r2SCAN+rVV10 gives NaCl-type AlN with 4.17% Sr and 4.17% Zr substitution on the cation sublattice (stress-free, Al$_{44}$Sr$_{2}$Zr$_{2}$N$_{48}$ SQS supercell, one configuration) (remark: this method missed its lab check) an energy relative to the wurtzite phase of 364.9 meV per formula unit.
HSE06 on r2SCAN+rVV10 geometries predicts that planar-constrained hexagonal h-GaN with 8.33% of the cations replaced by Be and 8.33% by Zr (stress-free, Ga$_{40}$Be$_{4}$Zr$_{4}$N$_{48}$ SQS supercell, one configuration) (remark: not checked against measurements) has an energy relative to the wurtzite phase of 360.1 meV per formula unit.
r2SCAN+rVV10 predicts that layered hexagonal (held flat) AlN with Ga on 4.17% of the cation sites and Y on 4.17% of the cation sites (stress-free, one quasi-random Al44Ga2Y2N48 cell) (remark: not checked against measurements) has an energy relative to the wurtzite phase of 235.1 meV per formula unit.
PBEsol predicts that cubic zinc-blende GaN with 2.08% of the cations substituted by Li and 4.17% by Hf (stress-free, Ga$_{45}$Hf$_{2}$LiN$_{48}$ SQS supercell, one configuration) (remark: not checked against measurements) has an energy relative to the wurtzite phase of 21.5 meV per formula unit.
HSE06 on r2SCAN+rVV10 geometries gives planar-constrained hexagonal h-Al$_{0.75}$Sc$_{0.25}$N with 8.33% of the cations replaced by Mg and 8.33% by Zr (stress-free, Al$_{28}$Sc$_{12}$Zr$_{4}$Mg$_{4}$N$_{48}$ SQS supercell, one configuration) (remark: not checked against measurements) an energy relative to the wurtzite phase of 48.0 meV per formula unit.
PBEsol predicts that zinc blende AlN with Be on 18.8% of the cation sites and compensating vacancies on 6.25% of the N sites (stress-free, one quasi-random Al39Be9N45 cell) (remark: not checked against measurements) has an energy relative to the wurtzite phase of 96.3 meV per formula unit.
HSE06 on r2SCAN+rVV10 geometries gives rock salt AlN with Li on 2.08% of the cation sites and Ti on 4.17% of the cation sites (stress-free, one quasi-random Al45Ti2LiN48 cell) (remark: the same calculation in r2SCAN+rVV10 missed its lab check) an energy relative to the wurtzite phase of 240.8 meV per formula unit.
r2SCAN gives cubic zinc-blende GaN with 8.33% of the cations substituted by Li and 16.7% by Hf (stress-free, Ga$_{36}$Hf$_{8}$Li$_{4}$N$_{48}$ SQS supercell, one configuration) (remark: not checked against measurements) an energy relative to the wurtzite phase of 80.3 meV per formula unit.
r2SCAN gives planar-constrained hexagonal h-AlN with 4.17% of the cations replaced by Sr and 4.17% by Ge (stress-free, Al$_{44}$Sr$_{2}$Ge$_{2}$N$_{48}$ SQS supercell, one configuration) (remark: not checked against measurements) an energy relative to the wurtzite phase of 291.0 meV per formula unit.
PBEsol predicts that layered hexagonal (held flat) ZnO with Ga on 8.33% of the cation sites and compensating vacancies on 4.17% of the cation sites (stress-free, one quasi-random Zn42Ga4O48 cell) (remark: not checked against measurements) has an energy relative to the wurtzite phase of 94.3 meV per formula unit.
LDA predicts that vacancy-compensated Y-doped zinc-blende ZnO (Y on 4.17% and vacancies on 2.08% of cation sites) (stress-free, Zn$_{45}$Y$_{2}$O$_{48}$ SQS supercell, one configuration) (remark: not checked against measurements) has an energy relative to the wurtzite phase of 17.3 meV per formula unit.
LDA gives sphalerite-type BeO with Mg occupying 4.17% of the cation sublattice (stress-free, Be$_{46}$Mg$_{2}$O$_{48}$ SQS supercell, one configuration) (remark: not checked against measurements) an energy relative to the wurtzite phase of 16.6 meV per formula unit.